Calculated properties

Calculations on the band of the O-H stretch of hydrogen-bonded OH bonded to two Al (the higher in wavenumber of 2 such; one mode per cell) at the reacting site before the step O-SiMe3* + AlMe3 → O-AlMe2* + SiMe4 (earlier: SiMe3(NMe2) binds at O-H and loses NMe2 as HNMe2) on OH-terminated α-Al2O3(0001) with 15.3 bridging OH nm⁻² (1.4 nm² surface cell) with rev-vdW-DF2 (remark: such values missed their lab check in r2SCAN+rVV10) yield an ω_harm of 3725 cm^-1.